First-principles data

[HSE06] In2AuNa3 (Fd-3m): density of states within about 0.4 eV of the Fermi energy = 0.289 states/eV per atom
[PBEsol] In2AuBa8 (C2/m): density of states within about 0.4 eV of the Fermi energy = 0.995 states/eV per atom, modulus of rigidity (Hill average) = 9.56 GPa, Young's modulus E in the Hill approximation = 24.16 GPa, νH = 0.264, polycrystalline longitudinal sound velocity = 2.320 km s⁻¹, transverse sound velocity vt of the polycrystalline aggregate = 1.315 km s⁻¹
[HSE06] Sn4Te5 (P-3m1): density of states within about 0.4 eV of the Fermi energy = 0.400 states/eV per atom
[r2SCAN] Ba2AgZn3Sb4 (C222), Ge substituting for Sb (site 1 of 3), 1 in 12 (remark: doubtful): density of states within about 0.4 eV of the Fermi energy = 0.210 states/eV per atom